Computed values

Formula; System; Method; Remark; Result
bond-breaking step SiCl2* → SiCl* + Cl* on silicon-precovered molybdenum (110), 14.3 Si nm⁻²; in-plane cell area 1.12 nm²; r2SCAN+rVV10//rev-vdW-DF2; the same calculation in rev-vdW-DF2 missed its lab check on clean surfaces' barriers; "reverse activation energy relative to the separately adsorbed products 1.00 eV; saddle-point energy with respect to the gaseous reactant -1.56 eV; change in apparent activation energy relative to the clean surface, both measured from the gas phase 1.89 eV"
surface reaction HCOOH_ads → COOH_ads + H_ads on Rh(111) with 9.9 × 10¹⁴ cm⁻² of preadsorbed CO; in-plane cell area 1.01 nm²; RPBE//rev-vdW-DF2; -; "reverse activation energy relative to the separately adsorbed products 0.73 eV; saddle-point energy with respect to the gaseous reactant 1.66 eV"